- clean (110) surface of tantalum, surface Ta atom (bonded to 10 Ta, and to B of the adsorbate; level with the adsorbate-free surface's top heavy atom) beside the adsorbed product of the step BCl3 → BCl2* + Cl*, coverage = 0.81/nm2: PBEsol ΔSCF on r2SCAN+rVV10 geometries (remark: its lab check passed, but had no case like this; the product may have lower forms) Ta 4f7/2 BE (vs. E$_F$, one-point calibration to experiment) 21.92 eV, tantalum 4f7/2 core-electron binding energy shift (ΔCEBE) from the same level in the substrate 0.36 eV
- distorted form of the adsorbate-free c-TaN(100) surface, surface Ta atom (bonded to 5 N, and to Cl of the adsorbate; 0.6 Å below the adsorbate-free surface's top heavy atom; one of 5 alike) beside intact adsorbed Si2Cl6, coverage = 0.65/nm2: PBEsol ΔSCF on r2SCAN+rVV10 geometries (remark: its lab check passed, but had no case like this; the thin slab distorts; the surface is metastable, as it has a lower form; partly dissociated, with a bond stretched by over 18%; the slab is probably too thin, so it may be 0.4 eV off; its calibration, in a metal, may not carry over) Ta 4f7/2 BE (vs. E$_F$, one-point calibration to experiment) 23.81 eV